Computed values

When a surface O atom (bonded to 2 H and La; donating an H bond to O; 0.7 Å above the adsorbate-free surface's top heavy atom) beside reacted SiHCl3 (split into Cl2HSi (on O) and Cl (on La)) on hydroxyl-covered hexagonal La2O3(0001) bearing 10.0 OH groups per square nanometer (coverage = 0.83/nm2) is calculated with r2SCAN+rVV10 (remark: one of several forms of this termination; the surface is metastable, as it has a lower form; other products may be lower), the shortest O–H bond length is 0.96 Å, the distance from O to its farthest bonded H neighbor is 1.02 Å, the r(O-La) is 2.69 Å and the H···O distance of the donated hydrogen bond is 1.51 Å.